DFT results

Calculations on the step Ru(acac)2(CO)2* → Ru(acac)2(CO)* + CO* on the (10-15) face of ruthenium precovered by 5.9 Al atoms per nm² (1.69 nm² cell, acac: acetylacetonate) with rev-vdW-DF2 (remark: this method missed its lab check on clean surfaces' barriers) yield an activation barrier from the adsorbed reactant of 1.04 eV and an energy of the transition state relative to the gas-phase reactant of -3.50 eV.